Computed values

Task: estimate the r²SCAN+rVV10 result for Bi2SnTe4 (R-3m).
Answer: net spin moment 0.00 μB per atom

Q: What does r²SCAN give for rhombohedral Pb4SnS5 (R-3m)?
A: The shear modulus μ is 33 GPa and the elastic modulus (E) is 82 GPa.

Task: estimate the GGA-PBEsol result for tetragonal Ni5Rh4 (I4/mmm).
Answer: net spin moment 0.48 μB per atom

Task: estimate the r²SCAN+rVV10 result for C5N6 (P3221).
Answer: compression modulus 11 GPa

Task: estimate the HSE result for sarcopside-type trinickel bis(orthophosphate) (P2_1/c) (remark: without scattering by spins).
Answer: lattice contribution to the a-axis thermal conductivity at room temperature (HSE06 + BTE) 5.91 W m-1 K-1, lattice thermal conductivity κ_b at room temperature from HSE06 BTE calculations 8.61 W m-1 K-1, component of the lattice thermal conductivity tensor along c at room temperature (DFT-HSE06, BTE) 6.69 W m-1 K-1, average isotopically pure lattice thermal conductivity at room temperature (BTE, HSE06) 7.12 W m-1 K-1 and maximum directional lattice thermal conductivity κ_lat at room temperature (BTE with HSE06 force constants) 8.61 W m-1 K-1

Task: estimate the r²SCAN result for triclinic K2GeSi6O15 (P-1) (temperature: 300).
Answer: κ_L along c at room temperature (r2SCAN-BTE) 2.10 W m-1 K-1

Task: estimate the GGA-PBEsol result for the (118) surface of Pd4Cu3Al2 (I4/mmm).
Answer: E_vac − E_F 4.65 eV

Task: estimate the TASK result for cubic VCoGe (F-43m).
Answer: calculated difference between the minimum direct gap and the fundamental gap with the TASK functional 0.78 eV

Task: estimate the r²SCAN result for Ga2SiO4F2 (Pnma).
Answer: BTE-calculated LTC along the a axis at room temperature using r2SCAN 13.10 W m-1 K-1, lattice contribution to the thermal conductivity along b at room temperature (Boltzmann transport, r2SCAN meta-GGA) 11.44 W m-1 K-1, κ_L along c at room temperature (r2SCAN-BTE) 12.14 W m-1 K-1, phonon mean-free-path at a normalised accumulated thermal conductivity of 0.5 at room temperature (Peierls–Boltzmann equation, r²SCAN) 100.6 nm, average lattice thermal conductivity κ_L at room temperature without isotope scattering (Boltzmann transport equation, r2SCAN) 12.30 W m-1 K-1 and 4ph scattering rate Γ_4ph normalised by the total rate for heat-carrying modes at room temperature (BTE with r2SCAN force constants) 3.3 %

Task: estimate the r²SCAN+rVV10 result for triclinic In5GeSb3Te (P1).
Answer: BTE-calculated LTC along the a axis at room temperature using r2SCAN 5.62 W m-1 K-1, lattice contribution to the thermal conductivity along b at room temperature (Boltzmann transport, r2SCAN meta-GGA) 5.95 W m-1 K-1, κ_L along c at room temperature (r2SCAN-BTE) 5.73 W m-1 K-1, phonon mean-free-path at a normalised accumulated thermal conductivity of 0.5 at room temperature (Peierls–Boltzmann equation, r²SCAN) 179.1 nm, average lattice thermal conductivity κ_L at room temperature without isotope scattering (Boltzmann transport equation, r2SCAN) 5.81 W m-1 K-1 and 4ph scattering rate Γ_4ph normalised by the total rate for heat-carrying modes at room temperature (BTE with r2SCAN force constants) 17.2 %

Q: What does GGA-PBEsol give for hexagonal LaCo2Ga9 (P6/mmm)?
A: The net spin moment is 0.00 μB per atom.

Task: estimate the r²SCAN+rVV10, with independent particles result for tetragonal CdSnBi2 (I-42d).
Answer: 193 nm k value of the film 1.91, n (film, λ = 193 nm) 0.82 and film thickness required to reach an optical density of 3 at 193 nm 60 nm

Q: What does HSE give for tetragonal Rb4ZrTe4 (P4_2/nmc)?
A: The volume per atom is 47.4 Å³ per atom.

Task: estimate the r²SCAN, with HSE06's ε∞ result for cupric molybdate-III (P-1).
Answer: maximum zone-center phonon frequency with LO-TO splitting 939 1/cm

Task: estimate the r²SCAN+rVV10 result for a (331)-oriented surface of cubic Mg4Te3Se (P-43m).
Answer: γ_surf 0.61 J/m^2

Task: estimate the Boltzmann equation in r²SCAN, with Pd's mass set to 28.1 result for K2PdAs2 (Cmcm) (temperature: 300, mass of: Pd, mass: 28.1).
Answer: average lattice thermal conductivity at room temperature (BTE, r2SCAN) with the atomic mass of one element changed 0.94 W m-1 K-1, r2SCAN Boltzmann-transport lattice thermal conductivity κ_l along the best-conducting direction at room temperature after mass substitution on one element 1.30 W m-1 K-1, lowest directional κ_L at room temperature (r2SCAN, phonon BTE, mass of one element altered) 0.75 W m-1 K-1, κ_L,max/κ_L,min at room temperature (r²SCAN, BTE, mass of one element modified) 1.74, r2SCAN BTE isotope-pure κ_ph at room temperature, averaged over directions, with one element assigned a different mass 0.95 W m-1 K-1 and mean relative phonon linewidth at room temperature (BTE, r2SCAN, one element's mass changed) 4.41 %

Q: What does r²SCAN+U, with PBEsol+U's ε∞ give for rhombohedral Ca3Ti5O12 (R-3c)?
A: The maximum zone-center phonon frequency with LO-TO splitting is 839 1/cm and the highest principal index of refraction is 2.09.

Q: What does Boltzmann equation in r²SCAN+rVV10 give for tetragonal AgAlSiTe4 (I-4)?
A: The fractional contribution of intermode tunnelling to κ_ph at room temperature from the phonon Boltzmann equation in r2SCAN is 1.91 %, the lattice thermal conductivity anisotropy ratio κ_max/κ_min at room temperature (BTE, r2SCAN) is 1.01, the lowest principal lattice thermal conductivity at room temperature from the phonon Boltzmann equation with r2SCAN force constants is 2.50 W m-1 K-1, the average relative linewidth ⟨Γ/ω⟩ at room temperature from the r2SCAN phonon Boltzmann equation is 1.32 % and the average κ_lat (r2SCAN+vdW, 300 K) is 2.52 W m-1 K-1.

Task: estimate the r²SCAN+rVV10 result for rhombohedral Ge2Se3 (R-3m) (remark: without scattering by electrons; metallic, and in good metals electrons carry most of the heat; the lattice part leaves out scattering by electrons, so may be too high).
Answer: BTE-calculated LTC along the a axis at room temperature using r2SCAN 3.96 W m-1 K-1, lattice contribution to the thermal conductivity along b at room temperature (Boltzmann transport, r2SCAN meta-GGA) 3.96 W m-1 K-1, κ_L along c at room temperature (r2SCAN-BTE) 0.81 W m-1 K-1, average lattice thermal conductivity κ_L at room temperature without isotope scattering (Boltzmann transport equation, r2SCAN) 2.95 W m-1 K-1 and κ_lat along the highest-conductivity axis (T = 300 K, r2SCAN+rVV10) 4.0 W m-1 K-1

Task: estimate the HSE result for tetragonal Sr3Ag2O6 (I4/mmm).
Answer: calculated density 5.75 g/cc and energy above the lowest-energy combination of other phases 208 meV per atom

Task: estimate the r²SCAN result for orthorhombic Ti2BC (Cmcm).
Answer: volume per atom 10.5 Å³ per atom

Q: What does r²SCAN, with independent particles give for Mn4Co5Ga (P4/mmm)?
A: The 365 nm k value of the film is 3.44 and the n (film, λ = 365 nm) is 2.85.

Task: estimate the G₀W₀@r²SCAN (with r²SCAN's spin-orbit coupling added) result for tetragonal Ga2GeTe (I-42d).
Answer: calculated spin-orbit-corrected G0W0 minimum direct gap 1.01 eV and calculated energy difference between the lowest direct and fundamental quasiparticle gaps (G₀W₀ including spin–orbit coupling) 0.00 eV

Q: What does Boltzmann equation in r²SCAN+D4 give for rhombohedral AlSiSe (R-3m)?
A: The fractional contribution of intermode tunnelling to κ_ph at room temperature from the phonon Boltzmann equation in r2SCAN is 0.19 %, the direction-averaged lattice contribution to the thermal conductivity at room temperature from Boltzmann transport theory at the r2SCAN level is 28.39 W m-1 K-1, the mean phonon Γ/ω (r2SCAN+vdW, 300 K) is 0.4 %, the lowest principal lattice thermal conductivity at room temperature from the phonon Boltzmann equation with r2SCAN force constants is 2.26 W m-1 K-1 and the lattice thermal conductivity anisotropy κ_max/κ_min at room temperature (dispersion-corrected r2SCAN) is 18.4.

Task: estimate the HSE result for trigonal MgZn2N2 (P-3m1).
Answer: calculated E_g^dir 1.45 eV

Q: What does r²SCAN give for orthorhombic Sc2Au3Ga5 (Ibam)?
A: The calculated density is 9.35 g/cc, the energy above the lowest-energy combination of other phases is 76 meV per atom, the E_coh is 3.73 eV/atom and the density of states at the Fermi level is 0.39 per eV per atom.

Q: What does r²SCAN give for tetragonal Pt5InP (P4/mmm)?
A: The spin polarization of the current (negative for minority spin) is 0.00 %, the minimum plasma frequency over all directions is 3.24 eV, the largest principal plasma frequency is 3.90 eV, the electron mean free path–resistivity product λρ_0 is 29.1 10⁻¹⁶ Ω m², the product of bulk resistivity and mean free path along the most favourable axis is 22.3 10⁻¹⁶ Ω m² and the ρλ figure of merit along the least favorable axis is 34.3 10⁻¹⁶ Ω m².

Q: What does r²SCAN give for Ca2Hf7O16 (R-3)?
A: The heat of formation is -3.74 eV/atom.

Q: What does r²SCAN give for a (0001)-oriented surface of trigonal Mg3In2Se6 (P-3m1)?
A: The ionization potential (IP) is 5.46 eV.

Task: estimate the r²SCAN result for orthorhombic MnFe2Ga3 (Cmmm).
Answer: heat of formation -0.15 eV/atom

Q: What does Boltzmann equation in PET-MAD, on a structure that the potential relaxed and DFT didn't, with Zn's mass set to 127.6 give for ZnTeO4 (P2/c) (temperature: 300, grain: 20, mass of: Zn, mass: 127.6)?
A: The relative coherence contribution to the lattice thermal conductivity at room temperature (BTE, machine-learned potential, mass of one element modified) is 3.92 %, the four-phonon scattering fraction for heat-carrying phonons at room temperature (BTE, MLIP, one element's mass changed) is 7.3 %, the phonon mean free path at 50% cumulative lattice thermal conductivity at room temperature (BTE, machine-learning potential, one element's mass changed) is 21.9 nm, the a-axis lattice thermal conductivity at room temperature (BTE, machine-learned potential, atomic mass of one element modified) is 5.81 W m-1 K-1, the lattice thermal conductivity along the b axis at room temperature from the Boltzmann transport equation using a machine-learning potential with the atomic mass of one element changed is 4.31 W m-1 K-1 and the c-axis κ_L at room temperature (MLIP, phonon BTE, one element's mass modified) is 5.65 W m-1 K-1.

Q: What does r²SCAN give for a (210)-oriented surface of orthorhombic ScPdSi (Pnma)?
A: The E_vac − E_F is 4.35 eV.